substitutional Mg on an Ga site near the amorphous HfO2/amorphous InGa3Zn2O8 interface (4-coordinated site (all O) in amorphous InGa3Zn2O8, 0.5 Å away from interface 2) was studied in HSE06 (remark: one site in one model; this method missed its lab check), where its isotropic O-17 hyperfine coupling constant of the atom with the largest spin density, charge state 0 equals -71.2 MHz.
Within HSE06, interstitial O near the interface of amorphous Al2O3 on β-Ga2O3(-201) (0.7 Å into the β-Ga2O3 from interface 1, bonded to 3 Ga at charge +1, bonded to 3 Ga at charge -2) (remark: one site in one model; its depth differs with its charge; this method missed its lab check) is found to have an isotropic O-17 hyperfine coupling constant of the atom with the largest spin density, charge state -1 of -45.1 MHz.
Within HSE06, interstitial O atom in the vicinity of the a-Al2O3/a-SiO2 interface (2.0 Å from interface 1 in a-Al2O3, coordinated by 1 Al and 1 O in the +1 charge state and by 3 Al in the -2 charge state) (remark: one site in one model; its depth differs with its charge; this method missed its lab check) is found to have an isotropic O-17 hyperfine coupling constant of the atom with the largest spin density, charge state -1 of -54.0 MHz.
the O interstitial near the amorphous Al2O3/monolayer MoS2 interface (5.5 Å from interface 1 in a-Al2O3, coordinated by 2 Al and 1 O in the +1 charge state and by 3 Al in the -2 charge state) was studied in HSE06+D3(BJ) (remark: one site in one model; its depth differs with its charge; this method missed its lab check), where its isotropic O-17 hyperfine coupling constant of the atom with the largest spin density, charge state -1 equals -44.6 MHz.